First-principles data

Formula  Space group  Theory  ΔE<sub>f</sub> [eV atom⁻¹]
SrHo<sub>2</sub>S<sub>4</sub>  Pnma  DFT (r2SCAN)  -2.47
LaZnPO  P4/nmm  DFT (r2SCAN)  -2.09